First-principles data

DFT-r2SCAN gives ZnGa2SiAs4 (space group I-42m) an elastic constant (C11) of 120 GPa, an elastic constant (C12) of 51.0 GPa, an elastic constant (C13) of 53.3 GPa, an elastic constant (C33) of 118 GPa, an elastic constant (C44) of 62.1 GPa and an elastic constant (C66) of 60.4 GPa. r2SCAN+rVV10 gives Ba$_{2}$P$_{7}$Cl (space group P2$_{1}$/m) a rms displacement along one axis at 298 K (Ba) of 0.121 Å, a rms displacement along one axis at 298 K (P) of 0.119 Å and a rms displacement along one axis at 298 K (Cl) of 0.173 Å.